Computed values

Crystal, System, Method, Remark, Harmonic free energy of adsorption at 10 Pa (200 °C) [eV]
Al(Me-amd)(C2H5)2 adsorbed on Al/Ni-terminated NiAl(110), "Me-amd: N,N'-dimethylacetamidinate", optB88-vdW//rev-vdW-DF2, the same calculation in rev-vdW-DF2 missed its lab check on binding energies, 0.16